triclinic NbOBr2 (space group P-1)
functional: r2SCAN+D4
E_form: -1.80 eV per atom

trigonal InTeBr (space group P3m1)
functional: r2SCAN+rVV10
E_form: -0.65 eV per atom

Tc4CoGe3 (space group P4/mmm)
functional: DFT (r2SCAN)
E_form: -0.05 eV per atom

monoclinic NaAsTe2 (space group C2/c)
functional: DFT (r2SCAN)
E_form: -0.44 eV per atom

orthorhombic VTl2LiO4 (space group Cmc2_1)
functional: r2SCAN+rVV10
E_form: -1.95 eV per atom

cubic BiCs3 (space group Fm-3m)
functional: r2SCAN+rVV10
E_form: -0.54 eV per atom

orthorhombic BeAgF3 (space group Cmc2_1)
functional: r2SCAN+rVV10
E_form: -2.56 eV per atom

monoclinic Cu2BiYS4 (space group Pm)
functional: DFT (r2SCAN)
E_form: -0.97 eV per atom

tetragonal Na2CsAsS4 (space group I-42m)
functional: r2SCAN+rVV10
E_form: -0.97 eV per atom

trigonal CdSb2S3Br2 (space group P-3m1)
functional: r2SCAN+rVV10
E_form: -0.54 eV per atom

orthorhombic NiSm2BaO5 (space group Immm)
functional: r2SCAN+U
E_form: -3.07 eV per atom

RbLiMoO4 (space group Pc)
functional: DFT (r2SCAN)
E_form: -2.31 eV per atom

rhombohedral Mg2SbI (space group R-3m)
functional: r2SCAN+rVV10
E_form: -0.66 eV per atom

orthorhombic Th3SiN (space group Cmcm)
functional: DFT (r2SCAN)
E_form: -0.94 eV per atom

3R-WSe2 (space group R3m)
functional: r2SCAN+D4
E_form: -0.61 eV per atom
measured: WSe2 (P63/mmc): formation enthalpy -185.5 kJ/mol (powder, 298.15 K, fluorine combustion calorimetry)

trigonal PtBiI (space group P-3m1), treated as non-magnetic
functional: r2SCAN+D4
E_form: -0.25 eV per atom

PbTa2O6 (space group P-31m)
functional: hybrid DFT (HSE06)
E_form: -2.59 eV per atom

CsBaRhH6 (space group F-43m)
functional: DFT (r2SCAN)
E_form: -0.52 eV per atom

chalcopyrite-type LiPN2
functional: DFT (r2SCAN)
E_form: -0.96 eV per atom

triclinic WRbB3O8 (space group P1)
functional: DFT (r2SCAN)
E_form: -2.46 eV per atom

hexagonal MoN2 (space group P6_3/mmc)
functional: DFT (r2SCAN)
E_form: -0.39 eV per atom

rhombohedral Na3AsS3 (space group R3c)
functional: DFT (r2SCAN)
E_form: -1.00 eV per atom

monoclinic RbAgI4O12 (space group C2)
functional: DFT (r2SCAN)
E_form: -0.44 eV per atom

orthorhombic ReTlO4 (space group Cmc2_1), treated as non-magnetic
functional: DFT (r2SCAN)
E_form: -1.64 eV per atom